Calculated properties

crystal, space group, theory, mean nearest-neighbour (NN) distance of aluminum for a coordination number of 4 [Å]
In2Al2SSe3, Pm, r2SCAN+D3(BJ), 2.450